Computed values

SrPd2SnAs (P4/nmm, tetragonal); DFT-HSE06; density of states within about 0.4 eV of the Fermi level 0.380 states/eV per atom
PtCu6 (R-3m, rhombohedral), Pt-site Au, 1 out of 4; HISS; density of states within about 0.4 eV of the Fermi level 0.208 states/eV per atom
TaSn3S4Se4 (P2/m, monoclinic), neutral missing S atom (next to 3 Sn), periodic cell with 24 atoms; rVV10; density of states within about 0.4 eV of the Fermi level 0.348 states/eV per atom
Zr4CoGa (P4/mcc, tetragonal), neutral Ga antisite on the Co site, periodic cell with 24 atoms; DFT-r2SCAN; density of states within about 0.4 eV of the Fermi level 1.149 states/eV per atom
TiPtAuCu (I-4m2, tetragonal); HISS; density of states within about 0.4 eV of the Fermi level 0.323 states/eV per atom
Sc6FeZn5 (C2/m, monoclinic), Sc-site Y (next to 1 Fe, 6 Sc and 7 Zn), 1 out of 12; DFT-PBEsol; density of states within about 0.4 eV of the Fermi level 0.708 states/eV per atom
Ti4Mo3Al9 (P4/mmm), W substituting for Ti (site 2 of 3), 1 in 8; optB88-vdW; density of states within about 0.4 eV of the Fermi level 0.618 states/eV per atom
TaSnPtS6 (P1, triclinic), Ta-site Nb, 1 out of 4; rVV10 (remark: doubtful: it relaxed to a cell whose proportions differ from the given one's by over 8%); density of states within about 0.4 eV of the Fermi level 0.288 states/eV per atom
Sr4Zn8SnGeSi6 (I-42m, tetragonal); DFT-PBEsol; density of states within about 0.4 eV of the Fermi level 0.184 states/eV per atom; energy of mixing from Sr2Zn4GeSi3 and Sr2Zn4SnSi3 in the P-4m2 structure 0.983 meV/atom
VZn7 (Fm-3m, cubic), vanadium-site Hf, 1 out of 4; AM05; density of states within about 0.4 eV of the Fermi level 0.489 states/eV per atom
Ag3AuCu2Ga4 (Amm2, orthorhombic); DFT-HSE06; density of states within about 0.4 eV of the Fermi level 0.257 states/eV per atom
CoNiCuAl2 (P3m1); r2SCAN+rVV10; density of states within about 0.4 eV of the Fermi level 0.572 states/eV per atom
Ti3Pd5 (P4/mmm, tetragonal); HSE12s; density of states within about 0.4 eV of the Fermi level 0.502 states/eV per atom
LiYbCu2P2 (P-3m1, trigonal); DFT-PBEsol; density of states within about 0.4 eV of the Fermi level 1.859 states/eV per atom
Hf3InN2 (P63/mmc, hexagonal), In-site Cd, 1 out of 6; v2-sregTM; density of states within about 0.4 eV of the Fermi level 0.460 states/eV per atom
Sc3CoIn2 (P4/mmm); DFT (LDA); density of states within about 0.4 eV of the Fermi level 0.718 states/eV per atom; spin polarisation near the Fermi level -3.01 %; largest spin moment on one atom 0.702 μB
MoNi2Si3 (Pmc21, orthorhombic), Mo-site Fe, 1 out of 4; vdW-DF2; density of states within about 0.4 eV of the Fermi level 0.383 states/eV per atom; spin polarisation near the Fermi level 4.75 %; net spin moment of the cell 1.473 μB; largest spin moment on one atom 1.286 μB
Sr4In2Au6Sn7Ge (I-42m, tetragonal); optPBE-vdW; density of states within about 0.4 eV of the Fermi level 0.336 states/eV per atom
Hf2BiSb5 (Cm, monoclinic); SCAN; density of states within about 0.4 eV of the Fermi level 0.417 states/eV per atom
Ba2AuCu3As4 (C222, orthorhombic), As-site Sn (site 1 of 3), 1 out of 12; DFT-r2SCAN; density of states within about 0.4 eV of the Fermi level 0.350 states/eV per atom
Ti4CrAlC2 (P-6m2, hexagonal); HISS; density of states within about 0.4 eV of the Fermi level 0.315 states/eV per atom; spin polarisation near the Fermi level 34.22 %; largest spin moment on one atom 4.416 μB
In5AlN4As2 (P3m1), neutral As vacancy (next to 4 In), 36-atom cell; BEEF-vdW; density of states within about 0.4 eV of the Fermi level 0.143 states/eV per atom
Rh2NiZn3 (P-3m1, trigonal), Zn-site Al (next to 1 Ni, 7 Rh and 6 Zn), 1 out of 18; DFT-r2SCAN; density of states within about 0.4 eV of the Fermi level 0.388 states/eV per atom
Nb2MoReSe8 (Pmm2); GFN1-xTB (tight binding) (remark: doubtful: it relaxed to a cell whose proportions differ from the given one's by over 8%); density of states within about 0.4 eV of the Fermi level 0.642 states/eV per atom